1. the gas-phase reaction Si(SiCl3)(OMe)3 → Si(OMe)3 + SiCl3: ωB97M(2)//PBE0-D3(BJ) bond strength as the dissociation enthalpy at T = 298 K 348.0 kJ mol⁻¹
2. the gas-phase reaction ZnCl(OiPr) → Zn(OiPr) + Cl: CCSD(T)//PBE0-D3(BJ) bond strength as the dissociation enthalpy at T = 298 K 440.0 kJ mol⁻¹
3. gas-phase reaction BCl2(OEt) → BCl(OEt) + Cl: r2SCAN-D4//PBE0-D3(BJ) (remark: not checked against measurements) bond strength as the dissociation enthalpy at T = 298 K 489.2 kJ mol⁻¹
4. gas-phase reaction Ni(CO)3(CNMe) → Ni(CO)2(CNMe) + CO, CNMe: methyl isocyanide: ωB97M-V//PBE0-D3(BJ) (remark: this method missed its lab check; unsure, as CCSD(T) disagrees) bond strength as the dissociation enthalpy at T = 298 K 94.5 kJ mol⁻¹, Gibbs energy change on reaction at 298 K and 1 bar 47 kJ mol⁻¹, Gibbs energy change on reaction at 500 K and 1 bar 14 kJ mol⁻¹, Gibbs energy change on reaction at 700 K and 1 bar -19 kJ mol⁻¹
5. gas-phase reaction Hf(CF3)(OMe)3 → Hf(OMe)3 + CF3: ωB97M-V//PBE0-D3(BJ) (remark: not checked against measurements) bond strength as the dissociation enthalpy at T = 298 K 342.4 kJ mol⁻¹, Gibbs energy change on reaction at 298 K and 1 bar 280 kJ mol⁻¹, Gibbs energy change on reaction at 500 K and 1 bar 235 kJ mol⁻¹, Gibbs energy change on reaction at 700 K and 1 bar 191 kJ mol⁻¹
6. the gas-phase reaction Fe(C6H6)(dmbd) → Fe(C6H6) + dmbd, dmbd: 2,3-dimethylbutadiene: r2SCAN-D4//PBE0-D3(BJ) (remark: not checked against measurements; the functionals disagree widely) bond strength as the dissociation enthalpy at T = 298 K 271.2 kJ mol⁻¹
7. the gas-phase reaction Cr(C2Me2)(CO)5 → Cr(C2Me2)(CO)4 + CO, C2Me2: 2-butyne: PBE0-D3(BJ) (remark: this method missed its lab check) bond strength as the dissociation enthalpy at T = 298 K 70.9 kJ mol⁻¹, entropy change of the reaction at 298 K and 1 bar 148 J/(mol K)
8. gas-phase reaction MoO2Cl2(C2H4) → MoO2Cl2 + C2H4: CCSD(T)//PBE0-D3(BJ) (remark: a ligand is only loosely held) bond strength as the dissociation enthalpy at T = 298 K 10.8 kJ mol⁻¹
9. gas-phase reaction InEtCl2 → InCl2 + Et: ωB97M(2)//PBE0-D3(BJ) (remark: not checked against measurements) bond strength as the dissociation enthalpy at T = 298 K 249.6 kJ mol⁻¹
10. gas-phase reaction Zr(NMe2)3(NSi2H6) → Zr(NMe2)3 + NSi2H6, NSi2H6: disilylamido: ωB97M-V//PBE0-D3(BJ) (remark: not checked against measurements) bond strength as the dissociation enthalpy at T = 298 K 472.7 kJ mol⁻¹, Gibbs energy change on reaction at 298 K and 1 bar 415 kJ mol⁻¹, Gibbs energy change on reaction at 500 K and 1 bar 375 kJ mol⁻¹, Gibbs energy change on reaction at 700 K and 1 bar 337 kJ mol⁻¹
11. gas-phase reaction Sn(allyl)Cl3 → SnCl3 + allyl: ωB97M(2)//PBE0-D3(BJ) (remark: not checked against measurements) bond strength as the dissociation enthalpy at T = 298 K 227.2 kJ mol⁻¹
12. gas-phase reaction ZnMeCl → ZnCl + Me: CCSD(T)//PBE0-D3(BJ) (remark: the same calculation in ωB97M-V missed its lab check) bond strength as the dissociation enthalpy at T = 298 K 327.0 kJ mol⁻¹
13. gas-phase reaction MnCp(C2Me2)(CO)2 → MnCp(C2Me2)(CO) + CO, C2Me2: 2-butyne: ωB97M-V//PBE0-D3(BJ) (remark: this method missed its lab check; unsure, as CCSD(T) disagrees; a ground state's spin is unsure) bond strength as the dissociation enthalpy at T = 298 K 105.2 kJ mol⁻¹, Gibbs energy change on reaction at 298 K and 1 bar 50 kJ mol⁻¹, Gibbs energy change on reaction at 500 K and 1 bar 13 kJ mol⁻¹, Gibbs energy change on reaction at 700 K and 1 bar -25 kJ mol⁻¹
14. gas-phase reaction SiF2 → SiF + F: ωB97M-V//PBE0-D3(BJ) bond strength as the dissociation enthalpy at T = 298 K 647.5 kJ mol⁻¹, Gibbs energy change on reaction at 298 K and 1 bar 610 kJ mol⁻¹, Gibbs energy change on reaction at 500 K and 1 bar 583 kJ mol⁻¹, Gibbs energy change on reaction at 700 K and 1 bar 557 kJ mol⁻¹
15. gas-phase reaction Si(NMe2)3(OEt) → Si(NMe2)2(OEt) + NMe2: ωB97M-V//PBE0-D3(BJ) (remark: not checked against measurements) bond strength as the dissociation enthalpy at T = 298 K 428.7 kJ mol⁻¹, Gibbs energy change on reaction at 298 K and 1 bar 366 kJ mol⁻¹, Gibbs energy change on reaction at 500 K and 1 bar 323 kJ mol⁻¹, Gibbs energy change on reaction at 700 K and 1 bar 282 kJ mol⁻¹
16. gas-phase reaction MoCl5(OMe2) → MoCl5 + Me2O: PBE0-D3(BJ) (remark: this method missed its lab check) bond strength as the dissociation enthalpy at T = 298 K 56.6 kJ mol⁻¹, entropy change of the reaction at 298 K and 1 bar 152 J/(mol K)
17. gas-phase reaction Ru(EtCp)Me(CO)2 → Ru(EtCp)(CO)2 + Me: CCSD(T)//PBE0-D3(BJ) (remark: not checked against measurements) bond strength as the dissociation enthalpy at T = 298 K 240.5 kJ mol⁻¹
18. gas-phase reaction B(nBu)Cl2 → BCl2 + nBu: r2SCAN-D4//PBE0-D3(BJ) (remark: not checked against measurements) bond strength as the dissociation enthalpy at T = 298 K 393.9 kJ mol⁻¹
19. the gas-phase reaction GeCl3(OiPr) → GeCl2(OiPr) + Cl: ωB97M(2)//PBE0-D3(BJ) bond strength as the dissociation enthalpy at T = 298 K 383.3 kJ mol⁻¹
20. gas-phase reaction SeMe2 → SeMe + Me: ωB97M-V//PBE0-D3(BJ) bond strength as the dissociation enthalpy at T = 298 K 257.3 kJ mol⁻¹, Gibbs energy change on reaction at 298 K and 1 bar 213 kJ mol⁻¹, Gibbs energy change on reaction at 500 K and 1 bar 182 kJ mol⁻¹, Gibbs energy change on reaction at 700 K and 1 bar 151 kJ mol⁻¹
21. gas-phase reaction AuMe3(PMe3) → AuMe2(PMe3) + Me: CCSD(T)//PBE0-D3(BJ) (remark: not checked against measurements) bond strength as the dissociation enthalpy at T = 298 K 243.8 kJ mol⁻¹
22. gas-phase reaction Rh(acac)3 → Rh(acac)2 + acac, acac: acetylacetonato: r2SCAN-D4//PBE0-D3(BJ) (remark: not checked against measurements) bond strength as the dissociation enthalpy at T = 298 K 308.8 kJ mol⁻¹
23. gas-phase reaction GaCl(OH)2 → GaCl(OH) + OH: PBE0-D3(BJ) (remark: not checked against measurements) bond strength as the dissociation enthalpy at T = 298 K 404.6 kJ mol⁻¹, entropy change of the reaction at 298 K and 1 bar 162 J/(mol K)
24. gas-phase reaction Mg(iPrCp)2 → Mg(iPrCp) + iPrCp: r2SCAN-D4//PBE0-D3(BJ) (remark: not checked against measurements) bond strength as the dissociation enthalpy at T = 298 K 317.8 kJ mol⁻¹